First-principles data

Formula & Symmetry & System & experiment & Method & Remark & Result \\
\hline
NaCuZrSe$_{3}$ & Cmcm & fixed NaCuZrS$_{3}$ cell & - & r2SCAN meta-GGA & - & mean NN distance 2.505 Å; first-shell ⟨d⟩ at the Se site 2.381 Å \\
ZnS (zinc monosulfide) & P3m1 & (11$\bar{2}$0) biaxial strain, ε = -2.4% & unstrained ZnS (phase not stated): electron mass 0.28 m_e (300 K) & DFT (PBEsol) & - & average electron effective mass 0.17 m_0 \\
Pt$_{3}$AuPd$_{2}$Cu$_{6}$ & I4mm & (100) biaxial strain, ε = +3% & - & r2SCAN meta-GGA & - & unit cell dimension c 21.35 Å; mass density 13.73 g/cm³; mean NN distance 2.600 Å; distance from copper to the closest atom in its first coordination shell 2.591 Å; d$_{max}$ from Cu to its first coordination shell 2.796 Å; ε$_{zz}$ (z normal to the (100) plane) -3.768 % \\
BaAg$_{2}$Al & Cmcm & - & - & MACE-MPA-0 (machine-learned potential) & - & cell volume per atom 26.9 Å^3/atom \\
Zr$_{8}$NiRuGa$_{2}$ & P422 & - & - & MACE-MPA-0 (machine-learned potential) & - & lowest zone-center optical phonon frequency (negative if imaginary) 76.79 1/cm \\
Mo$_{6}$SnPb & P4/mmm & - & - & HSE06 hybrid DFT & - & calculated E$_{gap}$ 0.00 eV \\
Co$_{2}$AuCuN & P4/mmm & - & - & DFT (PBEsol) & not the ground state & N(E) within ~0.4 eV of E$_{F}$ 1.218 states/eV per atom; max. atomic spin moment m$_{s}$ 0.514 Bohr magnetons; orbital moment of the most magnetic element 0.047 Bohr magnetons \\
Rh$_{4}$NiSi$_{2}$ & R$\bar{3}$m & - & - & r2SCAN meta-GGA & - & ΔH$_{f}$ -0.62 eV atom⁻¹ \\
MnFe$_{4}$Co$_{2}$Pd & P4$_{2}$/mmc & - & - & r2SCAN meta-GGA & - & N(E) within ~0.4 eV of E$_{F}$ 0.655 states/eV per atom; spin polarization near E$_{F}$ -58.22 %; max. atomic spin moment m$_{s}$ 3.384 Bohr magnetons; ΔE relative to the I4/mmm configuration -8.880 meV atom⁻¹ \\
LiIn$_{5}$S$_{4}$Se$_{4}$ & P$\bar{4}$2m & - & - & DD-RSH-CAM & - & calculated E$_{g}$ (direct) 2.424 eV \\
Fe$_{5}$Ge & P$\bar{3}$m1 & (11$\bar{2}$0) biaxial strain, ε = -1% & - & DFT (PBEsol) & - & calculated E$_{gap}$ 0.00 eV \\
NiPd$_{2}$ & C2/m & P = 16 GPa & - & PET-OMat-S (machine-learned potential) & - & cell volume per atom 12.8 Å^3/atom \\
ScPb2TaO6 & I4/m & at 6 GPa & - & ωB97X & - & calculated E$_{g}$ (direct) 8.570 eV \\
YPt2B2C & I4/mmm & +1% uniaxial strain along [001] & - & DFT (PBEsol) & - & cell volume per atom 12.7 Å^3/atom \\
MnFe$_{2}$Pt$_{9}$ & P4/mmm & - & - & r2SCAN meta-GGA & not the ground state & ΔH$_{f}$ -0.37 eV atom⁻¹ \\
Cu2CdSnSeTe3 & Cm & -3% uniaxial strain along [100] & - & r2SCAN meta-GGA & - & d$_{max}$ from Te to its first coordination shell 2.823 Å; strain averaged over the two transverse directions 0.936 % \\
YRu$_{2}$Cd$_{3}$ & P6/mmm & - & - & r2SCAN meta-GGA & - & bulk elastic modulus 115 GPa \\
KAuH$_{3}$ & I4/mmm & - & - & PET-OMat-S (machine-learned potential) & - & C$_{44}$ 8.63 GPa; Poisson's ratio (Hill) 0.226; longitudinal acoustic velocity (polycrystalline average) 2.245 km/s; aggregate shear-wave velocity V$_{S}$ 1.336 km/s; elastic-constant Debye temperature T$_{D}$ 177.7 K \\
ordered K$_{2}$CuAs$_{0.5}$Sb$_{0.5}$ & Amm2 & - & - & PET-OMAD-S (machine-learned potential) & without LO-TO splitting & highest phonon wavenumber at q = 0 (without LO–TO splitting) 275 1/cm \\
Mg2GeO4 & Fd-3m & - & density 4.389 g/cm³ (spinel, single crystal, 298 K), a = 8.255 Å (spinel, high-pressure phase) & DFT (PBEsol) & - & mass density 4.365 g/cm³; mean NN distance 1.868 Å; lattice parameter a 8.261 Å; mean bond length between the Ge site and its 4 nearest neighbours 1.790 Å \\
Nb$_{2}$MoO$_{8}$ & Cmm2 & - & - & SCAN & - & average electron effective mass 1.48 m_0 \\
HfO (hafnium(II) oxide) & P$\bar{6}$2m & -2% [11$\bar{2}$0] uniaxial strain & - & HSE12s+SOC & - & calculated E$_{g}$ (direct) 0.467 eV \\
NbCoCu$_{4}$ & F$\bar{4}$3m & fixed NbIrCu$_{4}$ cell & - & HSE06 hybrid DFT & - & N(E) within ~0.2 eV of E$_{F}$ 0.402 states/eV per atom; spin polarization near E$_{F}$ 27.50 %; max. atomic spin moment m$_{s}$ 2.074 Bohr magnetons \\
ZrIr$_{7}$ & Fm$\bar{3}$m & -2% [110] uniaxial strain & - & r2SCAN meta-GGA & - & cell volume per atom 14.7 Å^3/atom \\